Calculated properties

Q: What does r2SCAN on r2SCAN+rVV10 geometries give for a surface W atom (bonded to O and 10 W, and to S of the adsorbate; 1.1 Å below the adsorbate-free surface's top heavy atom) beside reacted EtSH (split into C2H5S (on W) and H (on W)) on W(110), with half a layer of O in threefold hollows (2×1) (coverage 0.88 per nm²) (remark: other products may be lower)?
A: The W Bader charge (ground state) is 0.57 e and the net Bader charge of the core-ionized tungsten atom, core-hole charge included is 0.01 e.

Q: What does r2SCAN with HSE06 band edges give for Sb on Y's site in YAl3N4 in Cm (an ordered alloy, in the growth that favours it most, with chemical potentials relative to the elements of 0 eV for Sb and -2.89 eV for Y) (remark: the host itself is unstable; the chemical potentials are unsure; not checked against measurements)?
A: The formation energy at the VBM for charge state -1 is 6.20 eV and the formation energy at the VBM for charge state -2 is 10.09 eV.

Task: estimate the r2SCAN on r2SCAN+rVV10 geometries result for an O atom (in O2Ru; bonded to Ru) of reacted RuO4 (split into ClO2Ru (with Cl from the slab, on Si) and 2 × O (on Si)) on Si(111) surface with each outermost Si atom capped by one Cl atom (θ = 0.87 nm⁻²) (remark: other products may be lower; less sure, as electrons probably drifted into a level that the hole pulls down).
Answer: net Bader charge of the core-ionized oxygen atom, core-hole charge included -0.38 e and adsorbate Bader electron gain in the core-hole state (overstates charge transfer) 0.78

Q: What does RPBE//rev-vdW-DF2 give for the reaction Mo((CH3)3CN)2Cl2* → Mo((CH3)3CN)Cl2* + (CH3)3CN* on Mo(110) precovered with 2.3 (CH3)3CN per nm² (periodic surface cell of 1.75 square nanometres) (remark: it may split as it lands; the barrier may be too high, as the path starts above the reactants' lowest state; the reactant is unbound in this method, so this means little)?
A: The ETS − EIS, with the adsorbed reactant as initial state is 2.03 eV.

Q: What does PBEsol ΔSCF on r2SCAN+rVV10 geometries give for a C atom (in C6H18N3Si; bonded to 3 H and N; C-N 1.45 Å; one of 5 alike) of reacted SiH(NMe2)3 (split into C6H18N3Si (on O and Zn) and H (on Ga)) on bare amorphous InGaZnO4 (coverage 0.86 per nm²) (remark: not checked against measurements; one small patch, and a learned potential made the glass; other products may be lower)?
A: The C 1s core-level shift relative to C bonded to 3 H and N in gas-phase SiH(NMe2)3 is 0.60 eV.

Task: estimate the HSE06 result for a Si dangling bond (backed by three C) near the interface of nitrided SiO2 on the polar faces of 4H-SiC (0.7 Å into the 4H-SiC from interface 1, the Si face, (0001), of 4H-SiC against nitrided SiO2, total charge 0, reaction: Si-H + HCl → Si-Cl + H2) (remark: one path at one site in one model; not checked against measurements).
Answer: activation barrier in the forward direction 1.17 eV

Q: What does r2SCAN+rVV10 give for a normal Si-O bond in the near-interface region of the SiO2/Si(001) stack (0.7 Å into the amorphous SiO2 from interface 1, total charge 0, reaction: among the atoms of Si-O + HCl, a step that breaks Cl-H and forms Si-Cl and O-H) (remark: one path at one site in one model; a more direct path may be much lower; not checked against measurements)?
A: The saddle-point energy relative to the neutral site and HCl at infinite separation is 1.19 eV.

Q: What does r2SCAN ΔSCF on r2SCAN+rVV10 geometries give for a surface O atom (bonded to N and 2 Hf; 0.2 Å below the adsorbate-free surface's top heavy atom) beside reacted XeF2 (split into Xe (with no bond to the surface) and 2 × F (on Hf)) on aminated monoclinic HfO2(001), with 3.8 bridging NH2 and 3.8 bridging OH per nm² (coverage 0.95 per nm²) (remark: its lab check passed, but had no case like this; the surface is metastable, as it has a lower form; other products may be lower)?
A: The O 1s binding energy (referenced to the vacuum level of the adsorbate-free surface, calibrated to one measured line) is 537.50 eV, the O 1s chemical shift referenced to the substrate's own O 1s line is 2.79 eV, the O 1s core-level shift excluding final-state screening, relative to the same line of the substrate is 2.05 eV and the final-state contribution to the O 1s core-level shift relative to the substrate peak is 0.74 eV.

Task: estimate the ωB97M-V/SMD//B3LYP-D4 result for SiH(NH2)2-H + H2O2 in water, oxidation at the Si-H bond (cluster model of hydrogen-rich nitride or polysilazane) (3 more waters included explicitly, 1 mol dm⁻³ etchant, oxidation proceeds stepwise) (remark: this method missed its lab check).
Answer: effective activation Gibbs energy at 25 °C (maximum rise above the lowest preceding minimum, reactants included) 66.7 kJ/mol, log10 k (Eyring, per bond, k in s⁻¹, 25 °C, 1 M etchant) 1.1 and dilute-limit log k at 25 °C (k = second-order Eyring rate constant per bond in M⁻¹ s⁻¹) 1.1

Q: What does rev-vdW-DF2 give for Rh substituting for one Co atom at a depth of 3.8 Å in Co/Si-terminated CoSi2(110)?
A: The z(Rh) − z(top atoms of clean surface) is -3.76 angstrom, the off-center displacement of Rh is 0.04 angstrom, the shortest Rh–Si distance is 2.42 angstrom, the AIM atomic charge q_Rh is -1.59 e and the maximum host-atom displacement is 0.15 angstrom.

Task: estimate the r2SCAN+rVV10 result for Ba-doped monoclinic Hf0.5Zr0.5O2 (P21/c) with Ba on 6.25% of cation sites and charge-compensating vacancies on 3.12% of O sites (epitaxial constraint: polar phase (001), biaxial strain 0%, orientation of lowest energy for this phase, 1 SQS, Hf15Zr15Ba2O62).
Answer: mass density ρ 7.906 g/cm³ and effective polar phonon frequency 333 cm^-1

Task: estimate the RPBE-D3(0) on r2SCAN+rVV10 geometries result for an isolated HF molecule on free-standing graphene with a di-vacancy rimmed by 4 substitutional N atoms (remark: r2SCAN+rVV10 missed its lab check on the few such cases measured).
Answer: physisorption energy (negative if bound) -0.620 eV

Q: What does PBEsol on r2SCAN geometries give for Ta migration by the vacancy mechanism in RuSi in Pm-3m (on Ru's site, paired with a vacancy of Ru) (remark: not checked against measurements; an upper bound; activation energies built on it missed their lab check)?
A: The activation energy for migration in three dimensions is 3.35 eV and the energy of the highest solute–vacancy exchange transition state above the lowest-energy solute–vacancy pair is 2.52 eV.

Task: estimate the r2SCAN result for the Σ7 (321)[-111] symmetric tilt grain boundary in fcc Cu (pulled perpendicular to the grain boundary at fixed cross-section and 0 K, 50-site bicrystal cell, 4.4 Å across at minimum, grains 12 Å thick, energy cutoff of 450 eV) (remark: not checked against measurements; usually a few % past an instability).
Answer: highest normal stress reached in ideal tensile deformation 15.6 GPa

Task: estimate the rev-vdW-DF2 result for the band of the rock of CH3 bonded to C (the lower in wavenumber of 2 such; one mode per cell) at the reacting site after the step O-H* + Hf(MeCp)2Me(OMe) → O-Hf(MeCp)Me(OMe)* + MeCpH on α-cristobalite SiO2(101) with 4.9 single silanols per nm² (1.6 nm² cell) (remark: such values missed their lab check in r2SCAN+rVV10; the product may have lower forms).
Answer: band position (harmonic approximation) 964 cm^-1

Task: estimate the r2SCAN result for the V_Se–O_Se pair in 2H-WSe2 (2H, lattice fixed at experiment, q = -1, Cs (nearly C3v)).
Answer: average O–W bond length over 3 bonds to the defect O 2.049 angstrom and total spin magnetic moment 1 μB

Q: What does HSE06-D3(BJ)//r2SCAN+rVV10 give for the reaction SiH2(NEt2)2 → SiH2(NEt2)* + NEt2* (dissociative adsorption) on Ge(100)-p(2×2) with tilted dimers and no adsorbates (1.28 nm² simulation cell) (remark: r2SCAN+rVV10 missed its lab check on barriers; crowded by its periodic images)?
A: The Ea from the adsorbed state is 0.52 eV, the transition-state energy relative to the separated reactants is -1.05 eV, the backward reaction barrier is 0.39 eV and the overall kinetic barrier (largest cumulative energy climb between any state and a later one) is 0.52 eV.

Task: estimate the HSE06 on r2SCAN geometries result for an O atom (bonded to 3 Ga; 1.59 Å from the defect) at interstitial H (charge +1; as a hydroxyl; nearest metals Ga at 2.3 Å, Ga at 2.5 Å, Ga at 2.6 Å, Ga at 3.0 Å and Ga at 3.2 Å) in amorphous In-Ga-O with In:Ga = 1:5 (remark: such values missed their lab check; a learned potential made the glass).
Answer: NQCC C_Q for ¹⁷O 2.92 MHz

Task: estimate the HSE06 on r2SCAN geometries result for an O atom (bonded to 2 In and 2 Zn; 3.47 Å from the defect) at an O vacancy with one H 2.1 Å away (charge -1; as H on metal; the missing O was bonded to 3 In; the metals nearest to the vacant site are In at 1.8 Å, In at 2.1 Å, In at 2.5 Å, In at 3.7 Å and In at 3.7 Å) in amorphous indium gallium zinc oxide with an atomic ratio of In:Ga:Zn = 3:1:2 (remark: such values missed their lab check; a learned potential made the glass; the structure isn't a minimum in HSE06; it may ionize in a larger cell; metals trap two of the electrons, and in HSE06 such forms are almost never as stable as charge +1).
Answer: NQCC C_Q for ¹⁷O -1.73 MHz

Q: What does r2SCAN+rVV10 give for a shorted metal-ferroelectric-metal structure of Pca2_1 Hf0.5Zr0.5O2(001) with W(110) as top and bottom electrodes (8 cation planes thick, ordered alloy, bcc W strained to fit the film, abrupt single-domain model, polarization counted from cubic fluorite, with Mg in place of all the outermost cations and 1 O removed for each outermost cation at its top interface, polarized away from the top interface, at the interface that the polarization points away from) (remark: not checked against measurements; the film became distorted at an interface; the film reconstructed here)?
A: The distance between the film's outermost cation plane and the first electrode plane is 2.86 angstrom, the interface-plane rumpling on the electrode side is 0.18 angstrom and the electrode Bader charge (half nearest the interface) is 1.11 e/nm².

Task: estimate the ωB97M-V//ωB97X-D3(BJ) result for the reactant complex of the gas-phase ligand exchange Mo(CH2CHCH2)Cp(CO)2 + AlI3 → MoCpI(CO)2 + Al(CH2CHCH2)I2 (S = 0) (remark: not checked against measurements).
Answer: relative enthalpy ΔH at 298 K (isolated reactants taken as zero) -89.6 kJ/mol

Q: What does PBE0-D3(BJ)/SMD//B3LYP-D4 give for the aqueous Si(GeH3)(OH)2-GeH3 + OH⁻ reaction (Si–Ge cleavage, SiGe cluster model) (microsolvated by 6 extra waters, 1 mol/L etchant, associative route) (remark: this method missed its lab check; the change with temperature is unreliable; ωB97M-V's barriers for Ge and SiGe are far above those from measured etch rates)?
A: The log10 k (Eyring, per bond, k in s⁻¹, 80 °C, 1 M etchant) is 3.5.

Task: estimate the harmonic transition-state theory on optB88-vdW//rev-vdW-DF2 result for MoI4* + H* → MoI3* + HI* on Mo/Si-terminated tetragonal MoSi2(110) (remark: the same calculation in rev-vdW-DF2 missed its lab check on barriers; no saddle, and the path may rise further).
Answer: log10(kf/s⁻¹) at 200 °C, per site at unit coverages -2.6, log10(kf/s⁻¹) at 300 °C, per site at unit coverages 0.2, log10(kf/s⁻¹) at 400 °C, per site at unit coverages 2.1 and 300 °C reverse rate constant per site at unit coverages, log10(k/s⁻¹) 12.8

Task: estimate the PBEsol + non-self-consistent spin-orbit coupling on rescaled r2SCAN geometries result for a free-standing 1.24 nm thick (10-10) film of Ta2N in P-3m1 (14 atomic layers, both faces Ta-terminated and cut 0.89 Å above the next Ta layer, 300 K, current along [0001]) (remark: not checked against measurements; functionals differ widely on its moments).
Answer: ballistic conductance divided by width (Gb/W) 11.0 G₀/nm, area-normalized ballistic conductance 0.689 ×10¹⁵ S/m², area-normalized ballistic conductance relative to bulk 0.803 and ratio of electrical conductivity to that of the bulk for a common constant relaxation time 0.327

Q: What does TASK give for La_Hf near the a-HfO2/a-InGaZn4O7 interface (at a depth of 0.8 Å in amorphous HfO2 from interface 1, 5-fold coordinated by O) (remark: one site in one model; involves a charge at which the stack's own anions bond to each other; the same calculation in HSE06 missed its lab check)?
A: The spacing of the (q/q−1) and (q+1/q) charge transition levels, U_eff = ε(q/q−1) − ε(q+1/q), at q = 0 is -0.84 eV.

Task: estimate the optB88-vdW//rev-vdW-DF2 result for Al(C2H5)2F* → Al(C2H5)F* + C2H5* on Al-terminated NiAl(100) (remark: this method puts whole depositions too far uphill).
Answer: reaction energy for separately adsorbed reactants and products -0.59 eV

Q: What does LAK ΔSCF on r2SCAN geometries give for an O atom (neighbours Ga at 1.84 Å (which has 4 O), Zn at 1.91 Å (4 O), In at 2.15 Å (5 O)) in amorphous In-Ga-Zn oxide (In:Ga:Zn = 1:2:1) (defect-free, quenched sample 6) (remark: not checked against measurements; a learned potential made the glass)?
A: The O 1s core-level shift (CLS) from the mean O binding energy in the pristine film is 0.06 eV.

Task: estimate the RPBE//rev-vdW-DF2 result for CHOH* on CH3-precovered Ru(0001), 5.9 CH3 nm⁻² (periodic surface cell of 1.02 square nanometres) (remark: the same calculation in rev-vdW-DF2 missed its lab check on clean surfaces; an adsorbed state may be short-lived).
Answer: formation energy (gas-phase references: CH4, H2O, H2) 2.46 eV and adsorption energy penalty vs. the clean surface (positive = weaker binding) 0.48 eV

Q: What does harmonic transition-state theory on RPBE//rev-vdW-DF2 give for the reaction AlH(CH3)2* → AlH(CH3)* + CH3* on Al-terminated γ-TiAl(110) precovered with 3.7 CH3CH(CH3)O per nm² (periodic surface cell of 1.37 square nanometres) (remark: the layer rearranges into a higher form than its reference, and a lower one may exist; the search may have missed a lower arrangement of the layer; the barrier may be far too high, as the top wasn't joined to the reactant; any barrier to entering the layer is left out; no saddle, as the path falls straight to the products; further bonds break past the saddle)?
A: The decadic logarithm of the reactive sticking coefficient at 300 °C in the absence of blocking by the layer is -13.4.

Q: What does PBEsol on rescaled r2SCAN geometries give for a suspended (111)-oriented film, 0.87 nm in thickness, of TiSi2 in Fddd, no. 70 (a < b < c setting, 14 atomic layers, Si-terminated on both faces with the cut 0.28 Å above the next Si layer, ordered O adlayer of 4.4 atoms/nm² on the top face) (remark: not checked against measurements; partly reconstructed from the ideal cut; for the clean film: partly reconstructed from the ideal cut)?
A: The surface binding energy per adsorbed O atom with respect to ½ O2 (negative if favourable, not ZPE-corrected) is -3.86 eV.

Q: What does HSE06 on r2SCAN geometries give for a Zn atom (bonded to 4 O; 3.82 Å from the defect) at interstitial H (charge +1; as a hydroxyl; nearest metals Zn at 2.3 Å, Ga at 2.4 Å, Zn at 2.5 Å, Ga at 2.7 Å and Ga at 3.2 Å) in amorphous Ga-Zn-O with Ga:Zn = 2:1 (remark: such values missed their lab check; a learned potential made the glass; includes a lasting rearrangement of the glass)?
A: The ⁶⁷Zn quadrupole coupling C_Q (eQV_zz/h) is 23.1 MHz.

Q: What does HSE06 give for H_i near the interfaces of the ZrO2/SiO2/Si(001) stack (1.4 Å deep in a-ZrO2 from interface 3, the 2nd SiO2/ZrO2 interface, bonded to 1 O at q = +1, to 2 Zr at q = -1) (remark: one site in one model; the H stays a proton, with its electrons on the stack's own atoms; not converged with the cell's size; this method missed its lab check)?
A: The spacing of the (q/q−1) and (q+1/q) charge transition levels, U_eff = ε(q/q−1) − ε(q+1/q), at q = 0 is -1.69 eV.